First-principles data

a lithium telluride (111)/cubic cadmium sulfide (110) heterostructure was studied in r2SCAN+rVV10 with HSE06 band edges, where its valence band offset (film relative to the substrate) equals 0.513 eV and its conduction band offset (film relative to the substrate) equals 1.32 eV. Within r2SCAN+rVV10, TiAl(101) on ZrO2(100) (polar orthorhombic hafnia structure) (remark: this method failed a lab check: a work of adhesion's change between two substrates) is found to have a separation work of 2.15 J/m², a work of adhesion (lesser of the work of separation and twice the metal surface energy) of 2.15 J/m² and a contact angle (CA) of 87.2 deg. Within r2SCAN+rVV10, NbRh3(110) on a calcium sulfide (100) substrate, lattice match 2 is found to have a minimum distance across the interface d_min of 2.43 angstrom and an interfacial dipole shift of 1.63 eV. Within r2SCAN+rVV10, Y6C2N (C2/m) is found to have a volume of 22.1 Å³ per atom.